DFT results

DFT-r2SCAN run on O5 Pa1 Tc1 (space group C2/c, #15) finished: plasma frequency = 1.20 eV, rms Fermi velocity = 1.58 ×10⁵ m/s, resistivity times mean free path = 59.7 ×10⁻¹⁶ Ω m², lowest plasma frequency = 1.00 eV, highest plasma frequency = 1.39 eV, resistivity times mean free path along best axis = 44.8 ×10⁻¹⁶ Ω m²
DFT-r2SCAN run on Ca5 Pt2 Sn5 (space group C2/m, #12) finished: plasma frequency = 3.35 eV, rms Fermi velocity = 4.61 ×10⁵ m/s, resistivity times mean free path = 22.2 ×10⁻¹⁶ Ω m², lowest plasma frequency = 2.92 eV, highest plasma frequency = 3.84 eV, resistivity times mean free path along best axis = 17.3 ×10⁻¹⁶ Ω m²